crystal  space group  functional  calculated band gap [eV]
tetragonal Fr2AsOCl4F  I4mm  HSEsol  3.42